First-principles data

Compound  Space group  Case  Method  Result
ZnCdC₂O₆  #148  -  RPBE  mixing energy relative to CdCO₃ and ZnCO₃ in the R3̄c structure 0.528 meV/atom
CoPtSi₂  #26  (010) face, film thickness 11.8 Å  PBEsol  vacuum work function 4.80 eV
Sc₂AlN₃  #12  -  PBE  mean clamped-ion dielectric constant 9.053
Ta₂NbRu₃  #123  (110) face, film thickness 4.3 Å  PBEsol  vacuum work function 4.47 eV
CaPd₂Ge₂  #139  (100) face, film thickness 8.5 Å  r2SCAN  vacuum work function 4.09 eV
HfTiGeSi3  C2  -  PET-OMat-S (machine-learned potential)  average volume per atom 15.7 Å^3/atom
ordered Sn₀.₅Si₀.₅O₂  #20  (110) face, film thickness 15.3 Å  HSE06@PBE  ionization energy 9.64 eV
TaNbV2O10  Pm  -  r2SCAN  mixing energy relative to Ta₃NbO₁₀ and NbV₃O₁₀ in the Pm structure 15.06 meV/atom